First-principles data

r2SCAN gives SrAgScSe3 (space group #11) a single-axis rms displacement u_rms (Ag, 298 K) of 0.139 Å, a single-axis rms displacement u_rms (Sr, 298 K) of 0.113 Å, a single-axis rms displacement u_rms (Sc, 298 K) of 0.097 Å and a single-axis rms displacement u_rms (Se, 298 K) of 0.100 Å.

r2SCAN gives zinc-blende gallium(III) nitride a single-axis rms displacement u_rms (Ga, 298 K) of 0.058 Å and a single-axis rms displacement u_rms (N, 298 K) of 0.062 Å.

r2SCAN predicts that HfFeRhAl (space group #216) has a single-axis rms displacement u_rms (Hf, 298 K) of 0.054 Å, a single-axis rms displacement u_rms (Fe, 298 K) of 0.060 Å, a single-axis rms displacement u_rms (Rh, 298 K) of 0.055 Å and a single-axis rms displacement u_rms (Al, 298 K) of 0.067 Å.

r2SCAN predicts that LaZnAl11O19 (space group #186) has a single-axis rms displacement u_rms (La, 298 K) of 0.073 Å, a single-axis rms displacement u_rms (Zn, 298 K) of 0.062 Å, a single-axis rms displacement u_rms (Al, 298 K) of 0.056 Å and a single-axis rms displacement u_rms (O, 298 K) of 0.062 Å.

r²SCAN+rVV10 predicts that SrSnS2 (space group #14) has a single-axis rms displacement u_rms (Sr, 298 K) of 0.112 Å, a single-axis rms displacement u_rms (Sn, 298 K) of 0.114 Å and a single-axis rms displacement u_rms (S, 298 K) of 0.111 Å.

r²SCAN+rVV10 predicts that CrGeSe3 (space group #148) has a single-axis rms displacement u_rms (Cr, 298 K) of 0.091 Å, a single-axis rms displacement u_rms (Ge, 298 K) of 0.097 Å and a single-axis rms displacement u_rms (Se, 298 K) of 0.096 Å.

r2SCAN gives CaCuO2 (space group #63) a single-axis rms displacement u_rms (Ca, 298 K) of 0.082 Å, a single-axis rms displacement u_rms (Cu, 298 K) of 0.078 Å and a single-axis rms displacement u_rms (O, 298 K) of 0.090 Å.

r2SCAN gives La6PtO12 (space group R-3) a single-axis rms displacement u_rms (La, 298 K) of 0.073 Å, a single-axis rms displacement u_rms (Pt, 298 K) of 0.060 Å and a single-axis rms displacement u_rms (O, 298 K) of 0.090 Å.